First-principles data

formula  space group  case  functional  result
CrNi7  P-6m2  Co on the Ni site (site 3 of 3), 1 in 21  PBEsol  near-Fermi-level density of states (DOS, window half-width ≈ 0.4 eV) 1.700 states/eV per atom; spin polarisation near the Fermi level -4.31 %; highest spin moment of any atom 1.248 μB
YPd2Sn  P63/mmc  -  optB88-vdW  near-Fermi-level density of states (DOS, window half-width ≈ 0.4 eV) 0.514 states/eV per atom
ordered Hf3.5Zr0.5N3  Pm  -  HSE06  near-Fermi-level density of states (DOS, window half-width ≈ 0.4 eV) 0.245 states/eV per atom
Pd3In2S2  R-3m  neutral O at an interstitial site, 28-atom cell  HSE06  near-Fermi-level density of states (DOS, window half-width ≈ 0.4 eV) 0.294 states/eV per atom